First-principles data

| crystal | case | theory | remark | result |
|---|---|---|---|---|
| atomic O adsorbed on Ru(10-15) precovered with 2.4 Me-amd per nm² | 1.69 nm² cell, Me-amd: N,N'-dimethylacetamidinate | rev-vdW-DF2 | this method missed its lab check on clean surfaces | formation energy (against H2O(g) and H2(g)) -0.55 eV |
| an O vacancy near the interface of amorphous ZrO2 on amorphous Al2O3 | 4.1 Å into the amorphous Al2O3 from interface 1, at a site bonded to 3 Al, Fermi level at the VBM of amorphous ZrO2, against O2 molecules | HISS | one site in one model; a nearby site is lower; a lower state of another sort isn't counted; a lower structure may be missing; not checked against measurements | formation energy (charge +2) -2.62 eV |